Simulation summary

cubic platinum(100)/rhombohedral NaErS2(10-14) stack by r²SCAN+rVV10 → shortest distance across 2.34 Å, interface dipole 1.89 eV
orthorhombic zirconium disilicide (001) on top of hexagonal BaAgP(10-12) by r²SCAN+rVV10 with HSE06 band edges (remark: this method failed a lab check: a barrier's change between two metals on one substrate) → electron barrier 0.347 eV, hole barrier 0.388 eV
cubic ruthenium aluminide (110)/cubic ScRh3(100) stack by r²SCAN+rVV10 → work of separation 4.52 J/m², shortest distance across 2.37 Å, contact potential -0.168 eV
cubic titanium nitride (100)/tetragonal potassium tetrachloroplatinate (001) stack by r²SCAN+rVV10 → shortest distance across 2.63 Å, interface dipole 1.27 eV
hexagonal nickel antimonide (10-11)/tetragonal cadmium tin phosphide (100) stack by r²SCAN+rVV10 (remark: this method failed a lab check: work of separation) → work of separation 1.64 J/m²
LaY2Au3 in P2_1/m by r²SCAN → density 10.03 g/cm³, energy above competing phases 7 meV/atom, cohesive energy 4.67 eV/atom, states at Fermi level 0.70 per eV per atom
hexagonal tungsten mononitride (0001)/rhombohedral molybdenum disulfide (0001) stack, lattice match 2 by r²SCAN+rVV10 → shortest distance across 2.39 Å, interface dipole 0.333 eV
cubic hafnium oxide (110)/monoclinic tantalum oxynitride (100) stack by r²SCAN+rVV10 → work of separation 1.60 J/m², shortest distance across 1.82 Å, interface dipole -0.820 eV
orthorhombic scandium monosilicide (001)/monoclinic hafnium oxide (111) stack, lattice match 2 by r²SCAN+rVV10 → shortest distance across 1.78 Å, interface dipole 0.343 eV
cubic aluminum(110)/orthorhombic barium hydride (100) stack by r²SCAN+rVV10 (remark: this method failed a lab check: work of separation) → work of separation 1.10 J/m²
cubic palladium(100) on top of orthorhombic AlInN2(010) [wurtzite (10-10)] by r²SCAN+rVV10 with HSE06 band edges (remark: this method failed a lab check: a barrier's change between two metals on one substrate) → electron barrier 1.18 eV, hole barrier 1.33 eV
P31c Si3N4(10-10) on Pnma GdScO3(100) by r²SCAN+rVV10 → work of separation 3.58 J/m², shortest distance across 1.64 Å, interface dipole 3.24 eV
cubic barium selenide (100)/tetragonal tin dioxide (110) heterojunction by r²SCAN+rVV10 with HSE06 band edges → valence offset (film less substrate) 2.95 eV, conduction offset (film less substrate) 2.76 eV
cubic cesium auride (110)/hexagonal silicon nitride (11-20) stack by r²SCAN+rVV10 → work of separation 1.83 J/m², shortest distance across 2.33 Å, interface dipole -5.07 eV
P-4m2 InGaAs2(112) [zincblende (110)] on Cc BiScO3(010) by r²SCAN+rVV10 with HSE06 band edges → valence offset (film less substrate) 2.08 eV, conduction offset (film less substrate) -0.947 eV
I-42d CuGaS2(110) on Fm-3m BaF2(110) by r²SCAN+rVV10 with HSE06 band edges → valence offset (film less substrate) 3.96 eV, conduction offset (film less substrate) -2.69 eV
hexagonal tungsten mononitride (10-12) on top of tetragonal zinc indium selenide (100), lattice match 2 by r²SCAN+rVV10 with HSE06 band edges (remark: this method failed a lab check: a barrier's change between two metals on one substrate) → electron barrier 0.675 eV, hole barrier 1.14 eV
cubic iron(100) on top of cubic rubidium manganese fluoride (100) by r²SCAN+rVV10 with HSE06 band edges (remark: this method failed a lab check: a barrier's change between two metals on one substrate) → electron barrier 2.65 eV, hole barrier 2.83 eV
interface between chromium(110) and lithium oxide (110) (antifluorite structure) by r²SCAN+rVV10 → spacing 2.10 Å
interface between chromium(110) and strontium molybdate (001) (scheelite structure) by r²SCAN+rVV10 (remark: this method failed a lab check: a work of adhesion's change between two substrates) → contact angle 121 degrees
hexagonal Ta2GaC(0001) on top of hexagonal SrAs(10-10) by r²SCAN+rVV10 with HSE06 band edges (remark: this method failed a lab check: a barrier's change between two metals on one substrate) → electron barrier -0.0930 eV, hole barrier 0.664 eV
monoclinic dicopper tin trisulfide (010)/cubic germanium(110) stack by r²SCAN+rVV10 → work of separation 1.77 J/m², shortest distance across 2.35 Å, interface dipole 0.498 eV
rhodium silicide/silicon(100) contact by r²SCAN → interface energy 1.37 J/m²
DyCu2Al5 in Immm by r²SCAN → volume 16.6 Å³ per atom
hexagonal titanium(10-11) on top of rhombohedral cadmium cyanamide (01-12) by r²SCAN+rVV10 with HSE06 band edges (remark: this method failed a lab check: a barrier's change between two metals on one substrate) → electron barrier 1.37 eV, hole barrier 2.23 eV
cubic silver bromide (110)/rhombohedral calcium stannate (10-14) heterojunction, lattice match 3 by r²SCAN+rVV10 with HSE06 band edges → valence offset (film less substrate) 1.77 eV, conduction offset (film less substrate) -1.08 eV
trigonal SrMg2N2(0001)/hexagonal zinc oxide (10-10) heterojunction by r²SCAN+rVV10 with HSE06 band edges → valence offset (film less substrate) 1.48 eV, conduction offset (film less substrate) 1.91 eV
rhombohedral zirconium dichloride (0001)/cubic cesium lead bromide (110) heterojunction by r²SCAN+rVV10 with HSE06 band edges → valence offset (film less substrate) 0.976 eV, conduction offset (film less substrate) 1.32 eV
orthorhombic Cu2CdSiSe4(010)/tetragonal Ca4P2O(101) stack by r²SCAN+rVV10 → work of separation 0.993 J/m², shortest distance across 2.13 Å, interface dipole 1.82 eV
cubic manganese sulfide (100)/tetragonal Ba2ZrS4(001) heterojunction by r²SCAN+rVV10 with HSE06 band edges → valence offset (film less substrate) 1.10 eV, conduction offset (film less substrate) 2.56 eV
lead/Ga2AsSb(001) contact by r²SCAN → interface energy 0.507 J/m²
tin in aluminum at 750 K by r²SCAN → free energy of segregation to grain boundaries -0.693 eV, segregation energy at the deepest site -0.892 eV, volume added per dissolved atom 11.1 Å³